Computed values

compound & symmetry & functional & electronic permittivity by r2SCAN \\
\hline
TlIn$_7$Te$_4$Se$_{16}$ & I$\bar{4}$ & DFT-r2SCAN & 9.50 \\
alpha-SrSiO$_3$ & - & DFT-r2SCAN & 2.64 \\